First-principles data

compound & space group & lab value & functional & result \\
\hline
Al2Ge2O7 & #14 & - & r2SCAN & mass density 4.19 g/cm³; cohesive energy 5.60 eV atom⁻¹ \\
AlPt4 & #87 & - & r2SCAN & mass density 17.87 g/cm³; signed distance to the hull of all other phases (positive above) 113 meV per atom; cohesive energy 5.74 eV atom⁻¹; D(E_F) 0.99 per eV per atom \\
Pd5Pb3 & Pmma & - & r2SCAN & mass density 12.60 g/cm³; signed distance to the hull of all other phases (positive above) 26 meV per atom; cohesive energy 3.90 eV atom⁻¹; D(E_F) 0.49 per eV per atom \\
bismuth trioxide & #2 & Bi2O3 (P21/c): cohesive energy 3.61 eV per atom (heats of formation); Bi2O3 (α, P21/c): density 9.4 g/cm³ (X-ray density) & r2SCAN & mass density 8.59 g/cm³; signed distance to the hull of all other phases (positive above) 31 meV per atom; cohesive energy 3.87 eV atom⁻¹ \\
ZnMnSnO4 & P4122 & - & r2SCAN & mass density 6.01 g/cm³; signed distance to the hull of all other phases (positive above) 28 meV per atom; cohesive energy 4.56 eV atom⁻¹ \\
Bi11GdGe12Te36 & #150 & - & r2SCAN+rVV10 & mass density 6.43 g/cm³; signed distance to the hull of all other phases (positive above) 3 meV per atom; cohesive energy 3.10 eV atom⁻¹ \\
Be2ZrN2 & P63/mmc & - & r2SCAN & mass density 5.29 g/cm³; cohesive energy 5.83 eV atom⁻¹ \\
Hf6BaN9 & #162 & - & r2SCAN & mass density 8.81 g/cm³; signed distance to the hull of all other phases (positive above) 81 meV per atom; cohesive energy 6.90 eV atom⁻¹; D(E_F) 0.36 per eV per atom \\
zirconium mononitride & #166 & ZrN (NaCl type, Fm-3m): cohesive energy 7.25 eV per atom; ZrN (rocksalt, Fm-3m): density 7.3 g/cm³ (X-ray density) & r2SCAN & mass density 7.24 g/cm³; signed distance to the hull of all other phases (positive above) 33 meV per atom; cohesive energy 7.16 eV atom⁻¹; D(E_F) 0.34 per eV per atom \\
palladium ditelluride & #58 & PdTe2 (CdI2 type, P-3m1): density 8.29 g/cm³ (polycrystal) & r2SCAN & mass density 7.72 g/cm³; signed distance to the hull of all other phases (positive above) 53 meV per atom; cohesive energy 3.16 eV atom⁻¹; D(E_F) 0.50 per eV per atom \\
SbTe2 & #164 & - & rev-vdW-DF2 & mass density 6.55 g/cm³; signed distance to the hull of all other phases (positive above) 59 meV per atom; D(E_F) 0.67 per eV per atom \\
Pa3Ho3Ce2O16 & #229 & - & HSE06 & mass density 9.33 g/cm³; signed distance to the hull of all other phases (positive above) 12 meV per atom \\
Re4Mo2V3N8 & #31 & - & r2SCAN & mass density 11.49 g/cm³; signed distance to the hull of all other phases (positive above) 32 meV per atom; cohesive energy 6.16 eV atom⁻¹; D(E_F) 0.23 per eV per atom \\
Ca2Li3PN4 & #11 & - & r2SCAN & mass density 2.85 g/cm³; signed distance to the hull of all other phases (positive above) -24 meV per atom; cohesive energy 4.20 eV atom⁻¹ \\
Co2GaAl & Fm-3m & - & r2SCAN & mass density 7.73 g/cm³; signed distance to the hull of all other phases (positive above) 2 meV per atom; cohesive energy 4.32 eV atom⁻¹; D(E_F) 0.21 per eV per atom \\
Sn7HfAlGa15O40 & #1 & - & r2SCANh & mass density 5.95 g/cm³; signed distance to the hull of all other phases (positive above) 93 meV per atom \\
Pd2NiTc3 & #59 & - & r2SCAN & mass density 11.38 g/cm³; signed distance to the hull of all other phases (positive above) 28 meV per atom; cohesive energy 5.34 eV atom⁻¹; D(E_F) 0.72 per eV per atom \\
InSc3K2Se6 & #12 & - & r2SCAN & mass density 4.29 g/cm³; signed distance to the hull of all other phases (positive above) 8 meV per atom; cohesive energy 4.33 eV atom⁻¹ \\
GdBi30CrSe40S8 & P1 & - & r2SCAN+rVV10 & mass density 7.00 g/cm³; signed distance to the hull of all other phases (positive above) 110 meV per atom; cohesive energy 3.13 eV atom⁻¹ \\
germanium monotelluride & #166 & GeTe (R3m): density 6.14 g/cm³, cohesive energy 589 kJ/mol, or 3.05 eV per atom (heats of formation) & r2SCAN+rVV10 & mass density 5.84 g/cm³; cohesive energy 3.35 eV atom⁻¹; D(E_F) 0.034 per eV per atom \\
ordered W0.75Mo0.25S2 & #187 & - & r2SCAN+D4 & mass density 6.87 g/cm³; signed distance to the hull of all other phases (positive above) 0 meV per atom \\
MgBi2Te4 & #12 & - & r2SCAN+rVV10 & mass density 6.85 g/cm³; signed distance to the hull of all other phases (positive above) 43 meV per atom; cohesive energy 2.86 eV atom⁻¹ \\
CuLiO2 & #115 & - & r2SCAN+U & mass density 4.35 g/cm³; signed distance to the hull of all other phases (positive above) 49 meV per atom \\
MgLi3CsTe3 & #67 & - & r2SCAN+rVV10 & mass density 3.94 g/cm³; signed distance to the hull of all other phases (positive above) 31 meV per atom; cohesive energy 3.08 eV atom⁻¹ \\
IrRhGe2 & #31 & - & r2SCAN & mass density 11.88 g/cm³; signed distance to the hull of all other phases (positive above) -4 meV per atom; cohesive energy 5.54 eV atom⁻¹; D(E_F) 0.48 per eV per atom \\
IrPd12Pt12Cu7 & P4/mmm & - & r2SCAN & mass density 15.40 g/cm³; signed distance to the hull of all other phases (positive above) 21 meV per atom; cohesive energy 4.82 eV atom⁻¹; D(E_F) 0.96 per eV per atom \\
CoPt2 & R-3m & - & r2SCAN & mass density 17.50 g/cm³; signed distance to the hull of all other phases (positive above) 55 meV per atom; cohesive energy 5.46 eV atom⁻¹; D(E_F) 0.81 per eV per atom \\
Re2Ti3O10 & #136 & - & r2SCAN+U & mass density 6.97 g/cm³; signed distance to the hull of all other phases (positive above) 68 meV per atom \\
FeCo2Ni2 & P4/mmm & - & r2SCAN & mass density 8.90 g/cm³; signed distance to the hull of all other phases (positive above) 30 meV per atom; cohesive energy 4.76 eV atom⁻¹; D(E_F) 0.54 per eV per atom \\
hexagonal gadolinium(III) oxide & - & Gd2O3 (phase not stated): density 7.407 g/cm³ (powder, 288 K, printed as relative density) & r2SCAN & mass density 8.49 g/cm³ \\
Os2Ca & #194 & - & r2SCAN & mass density 13.19 g/cm³; signed distance to the hull of all other phases (positive above) 59 meV per atom; cohesive energy 6.00 eV atom⁻¹; D(E_F) 0.81 per eV per atom \\
FeZn3O4 & #31 & - & r2SCAN+U & mass density 5.45 g/cm³; signed distance to the hull of all other phases (positive above) 29 meV per atom \\